DFT results

| crystal | system | functional | remark | vertical level above valence band of 4H-SiC (charge +2 to +1) [eV] | relaxation energy after the vertical transition (charge +2 to +1) [eV] | vertical level above valence band of 4H-SiC (charge +1 to +2) [eV] | relaxation energy after the vertical transition (charge +1 to +2) [eV] | mass-weighted displacement ΔQ between the charge states (+2/+1) [amu^½ Å] |
|---|---|---|---|---|---|---|---|---|
| C-site vacancy close to the SiO2/4H-SiC interface, model 3 with SiO2 on both polar faces | Si-coordinated site (CN = 4) in 4H-SiC, d = 3.8 Å from interface 1, (0001) Si face in contact with SiO2 | HSE06 hybrid DFT | one site in one model; this method missed its lab check | 1.78 | 0.51 | 0.64 | 0.63 | 2.2 |